At the transition-state theory on r2SCAN+rVV10 level, the reaction O-[C3H9Si]* + MoO2Br2 → O-MoOBr2(O[C3H9Si])* at a full inhibitor layer of (dimethylamino)trimethylsilane (bound by SiMe3(NMe2) + H* → SiC3H9* + C2H7N; 2.7 per nm²) on amorphous Al2O3 surface with an OH density of 7.2 nm⁻² (A = 1.11 nm², P = 10 Pa) (remark: not checked against measurements; one patch of a glass that a learned potential made; the slab has a lower form; with estimated vibrations) shows a log₁₀ of the Arrhenius prefactor for the surface reaction starting from the adsorbed state, in s⁻¹, at 400 °C of 13.2.

According to HSE06 on r2SCAN+rVV10 geometries, rutile TiO2 with 1 Ca_Ti and 2 H_i per 16-f.u. cell (lowest-energy configuration found, zero stress, space group P1) (remark: not checked against measurements; the rutile cell can't hold a distortion that may lower it) has a computed band gap of 3.58 eV.

According to DFT-r2SCAN, Mo at an interstitial site in baddeleyite-type HfO2 (net spin moment: 0 μB for charge +6, 1 μB for charge +5) (remark: an unsure charge correction; one charge would lose its carrier to a band; the host also self-traps holes; such energies were too low in their lab check) has a vertical absorption energy for exciting a valence band electron to the defect at charge +6 of 0.64 eV.

When BeTi (Pm-3m) is measured, a = 2.94 Å (B2, CsCl type, metastable phase, approximate stoichiometry). At the DFT-r2SCAN level, cubic BeTi (space group Pm-3m) shows a lattice constant a of 2.928 angstrom.

At the HISS level, a substitutional Se impurity at the O site in α-quartz SiO2 (spin magnetic moments of 2 and 1 μB in charge states +2 and +1, respectively, metastable in charge state +1) (remark: the spin is unsure; such barriers missed their lab check, and real ones can be far lower) shows a classical barrier to hole trapping by the defect in charge state +1, from configuration-coordinate curves of 0.37 eV and an activation barrier for capture of a hole at charge +1, Marcus model of 0.31 eV.

At the HISS level, a molecule of O2 occupying an interstice in an amorphous oxide of In and Zn in the atomic ratio 2:1 (at a site beside a void where it rests at charge 0 as a triplet O2 molecule, with O bonded to Zn at 2.18 Å, In at 2.62 Å, and O bonded to In at 2.59 Å) (remark: a learned potential made the glass; not checked against measurements, and a related check on crystals missed; one site in one model; includes a lasting rearrangement of the glass) shows an E_c − ε(0/-) of 1.60 eV and an E_c − ε(-/2-) of 0.40 eV.

At the HSE06 on r2SCAN geometries level, an O atom (bonded to 3 In and 1 Ga; 2.68 Å from the defect) at an O vacancy holding one H (charge -1; as H on metal; the missing O was bonded to 2 In, 1 Ga and 1 Zn; nearest metals In at 1.9 Å, Ga at 1.9 Å, Zn at 2.0 Å, In at 2.7 Å and Ga at 3.6 Å) in amorphous InGaZnO4 generated with a cooling rate of 270 K/ps (remark: such values missed their lab check; a learned potential made the glass; it may ionize in a larger cell; metals trap two of the electrons, and in HSE06 such forms are almost never as stable as charge +1) shows a C_Q(¹⁷O) of 3.18 MHz.

At the HSE06 at r2SCAN's lattice level, the C-Ge pair (C_{O}–Ge_{In}) in bixbyite In2O3 (charge +3, C1 symmetry, local vibrational mode: the highest of 4, mainly a stretch of O-C) (remark: its lab check passed, but had no case like this) shows a harmonic vibrational wavenumber of 1446 cm^-1.

According to HSE06 + transition-state theory with a kT/h prefactor, near-interface oxygen vacancy in a-Al2O3/a-In3GaZn2O8 (6.7 Å into the amorphous In3GaZn2O8 from interface 2, total charge +1, reaction: H in the O vacancy → the vacancy + H on a nearby anion) (remark: one path at one site in one model; the products have a lower arrangement; not checked against measurements) has a log10 of the backward rate constant in s⁻¹, including ZPE correction, at 125 °C of 10.5 and a log10 of the backward rate constant in s⁻¹, including ZPE correction, at 400 °C of 11.7.

According to LC-ωPBE-D3(BJ)/SMD//B3LYP-D4, the aqueous Si(OH)3-F + H2O reaction (Si–F cleavage assisted by NH3) (3 additional explicit water molecules, 1 M etchant, associative mechanism) (remark: this method missed its lab check; the change with temperature is unreliable) has a log₁₀(k_TST/s⁻¹) per bond (80 °C, [etchant] = 1 M) of 5.3.

According to RPBE on r2SCAN+rVV10 geometries, (111)-oriented polar orthorhombic Hf0.5Zr0.5O2 (space group Pca2_1) between short-circuited (0001)-oriented ruthenium electrodes (6 cation planes thick, ordered alloy, hcp Ru strained to fit the film, abrupt single-domain model, polarization counted from cubic fluorite, with 1/4 O removed for each outermost cation at its top interface, polarized away from the top interface) (remark: not checked against measurements) has a top-contact Schottky barrier for electrons minus that of the stoichiometric contact of -0.14 eV.

According to transition-state theory on optB88-vdW//r2SCAN+rVV10, (2,4-dimethylpentadienyl)(ethylcyclopentadienyl)ruthenium adsorbed on a full inhibitor layer of acetic acid (bound by AcOH → C2H3O2* + ½ H2; 5.6 per nm²), less one molecule per cell, on bare TiN(100) (1.78 nm² cell) (remark: not checked against measurements; with estimated vibrations) has a molecular desorption activation energy from the local Arrhenius slope at 250 °C of 1.34 eV, a 150 °C rate constant for desorption as the intact molecule, as log10(k/s⁻¹) of 2.9, a 250 °C rate constant for desorption as the intact molecule, as log10(k/s⁻¹) of 6.0 and a 350 °C rate constant for desorption as the intact molecule, as log10(k/s⁻¹) of 8.1.

At the PBE0-D3(BJ) level, the gas-phase reaction Ta(iPr)Cl4 → TaHCl4 + propene (remark: not checked against measurements; the saddle lies below the separated products) shows a one-step enthalpy of the transition state relative to the reactants at 298 K of 101.2 kJ mol⁻¹ and an entropy change from reactants to transition state at 298 K and 1 bar, one step of -14 J/(mol K).

At the r2SCAN+rVV10 level, one Ga atom on freestanding graphene containing a 55-77 Stone-Wales defect (at its final position after adsorption) (remark: the spin state depends on the k-mesh) shows a Hirshfeld magnetic moment of Ga of 0.08 μB and a total spin moment of the cell of 0 μB.

At the r2SCAN-D4//ωB97X-D3(BJ) level, the gas-phase dissociative ionization e⁻ + GeH2(NCMe) → GeH(NCMe) + H⁺ + 2 e⁻ (NCMe: acetonitrile) (remark: not checked against measurements) shows a thermodynamic energy threshold E_thr at 0 K of 16.40 eV.

According to DFT-r2SCAN, a Ga atom (bonded to 5 O; 2.94 Å from the defect) at interstitial H (charge -1; as a hydroxyl; nearest metals Zn at 2.3 Å, Zn at 2.4 Å, In at 2.5 Å, Ga at 2.6 Å and Ga at 2.8 Å) in amorphous mixed oxide of indium, gallium and zinc in the atomic proportions 1:1:2 (remark: such values missed their lab check; a learned potential made the glass; it may ionize in a larger cell; metals trap two of the electrons, and in HSE06 such forms are almost never as stable as charge +1) has a NQCC C_Q for Ga-71 of -28.4 MHz and a η (EFG) of 0.77.